DFT results

CuPd<sub>2</sub>Sn in Pmmm, no. 47 (at p = 4 GPa) was studied in DFT-LDA (remark: doubtful: it includes the strain energy of another functional's geometry), where its enthalpy relative to the P4/mmm structure equals 30.96 meV/atom.